Calculated properties

According to PBEsol+DMFT, Cu-site Rh in 2H delafossite CuAlO2 (12.5% Rh) has a largest long-lived d-shell local moment in the paramagnetic state of 1.086 μB and a largest instantaneous d-shell magnetic moment of 1.455 μB.